DFT results

[r2SCAN+rVV10] K2NbMo5S6 [Pm]: ratio of the largest to the intermediate principal plasma frequency = 11.0
[r2SCAN+rVV10] Y₃CI₄ [C2/m]: ratio of the largest to the intermediate principal plasma frequency = 6.4
[r2SCAN+rVV10] Cs3Pd2Ge2Br [Cmcm]: ratio of the largest to the intermediate principal plasma frequency = 6.8
[r2SCAN+rVV10] K₂TaMo₅S₆ [Pm]: ratio of the largest to the intermediate principal plasma frequency = 11.1